First-principles data

[HSE06] NaLiMn₂Cl₆ (#146) (remark: doubtful): orientationally averaged effective hole mass (harmonic average) = 2.954 m0
[HLE17] SrAgBiSe₃ (#11) (remark: doubtful): orientationally averaged effective hole mass (harmonic average) = 1.472 m0
[PBEsol] ideal beta-cristobalite silicon(IV) oxide (remark: doubtful): orientationally averaged effective hole mass (harmonic average) = 1.543 m0
[r²SCAN] In3GaTe2S2 (Pm) (remark: doubtful): orientationally averaged effective hole mass (harmonic average) = 0.361 m0
[r²SCAN] Be₃Zn₃Si₅GeAs₁₂ (#1): orientationally averaged effective hole mass (harmonic average) = 0.231 m0, enthalpy of mixing ΔH_mix from the C2 end members BeZnSi₂As₄ and BeZnGe₂As₄ = -0.139 meV per atom
[SG4] KNa₂GaH₆ (#225) (remark: doubtful): orientationally averaged effective hole mass (harmonic average) = 5.705 m0
[PBEsol] Li2BaCaP2 (P-3m1): orientationally averaged effective hole mass (harmonic average) = 0.222 m0, G_VRH = 35.57 GPa, polycrystalline Young's modulus (Hill) = 85.61 GPa, c11 = 103.0 GPa, c12 = 21.40 GPa
[r²SCAN] Na₃WO₃F₃ (#146) (remark: doubtful): orientationally averaged effective hole mass (harmonic average) = 8.888 m0
[vdW-DF-C09] In₂GaP₂Sb (#44): orientationally averaged effective hole mass (harmonic average) = 0.062 m0
[r²SCAN] Mg₂Hg₂STe₃ (#6): orientationally averaged effective hole mass (harmonic average) = 0.250 m0, enthalpy of mixing ΔH_mix from the R3m end members Mg₄STe₃ and Hg₄STe₃ = 9.408 meV per atom
[PBEsol] Hg₂ZnS₃ (#36) (remark: doubtful: the gap is so narrow that the bands may be inverted): orientationally averaged effective hole mass (harmonic average) = 0.106 m0
[MS-PBEl] Bi₃SbSe₈ (#1): orientationally averaged effective hole mass (harmonic average) = 0.636 m0
[LDA] HfTiNi₂Si₂ (#160): orientationally averaged effective hole mass (harmonic average) = 0.937 m0
[PBEsol] K₂Au₂ZrTe₄ (#21): orientationally averaged effective hole mass (harmonic average) = 0.584 m0, G_VRH = 10.72 GPa, polycrystalline Young's modulus (Hill) = 28.40 GPa, highest Γ-point phonon frequency of the simulation cell = 228.9 cm-1, Poisson's ratio ν_H in the Hill approximation = 0.324, longitudinal sound velocity v_l (polycrystalline) = 2.557 km s⁻¹
[HSE06] CuCd2GaTeS3 (Cm): orientationally averaged effective hole mass (harmonic average) = 0.418 m0, enthalpy of mixing ΔH_mix from the I4̄2m end members CuCd₂GaTe₄ and CuCd₂GaS₄ = 29.55 meV per atom
[mTASK] Tl₂TeCl₂Br₄ (#12): orientationally averaged effective hole mass (harmonic average) = 2.269 m0
[HSE06] W₂OsTe₄ (#2): orientationally averaged effective hole mass (harmonic average) = 0.467 m0
[r²SCAN+D3(BJ)] stibnite (diantimony trisulfide): orientationally averaged effective hole mass (harmonic average) = 0.639 m0
[rSCAN] MgZnSiGeO₆ (#8): orientationally averaged effective hole mass (harmonic average) = 1.485 m0
[r²SCAN+rVV10] MoTe2 (P-6m2), sheet, 1 layer: orientationally averaged effective hole mass (harmonic average) = 0.628 m0
[r²SCAN] ScIn₃S₆ (#11): orientationally averaged effective hole mass (harmonic average) = 1.165 m0
[HLE17] K₄Mg₄As₂BiSb (#107) (remark: doubtful): orientationally averaged effective hole mass (harmonic average) = 0.671 m0
[rev-vdW-DF2] Al4S4TeSe (Cm): orientationally averaged effective hole mass (harmonic average) = 0.402 m0, G_VRH = 18.62 GPa, polycrystalline Young's modulus (Hill) = 46.77 GPa, highest Γ-point phonon frequency of the simulation cell = 472.2 cm-1, enthalpy of mixing ΔH_mix from the C2/m end members Al₂S₂Se and Al₂S₂Te = 4.729 meV per atom, Poisson's ratio ν_H in the Hill approximation = 0.256
[LDA] CsRbLi₂Cd₂Te₄ (#21): orientationally averaged effective hole mass (harmonic average) = 0.340 m0, enthalpy of mixing ΔH_mix from the I4̄m2 end members CsLiCdTe₂ and RbLiCdTe₂ = 1.465 meV per atom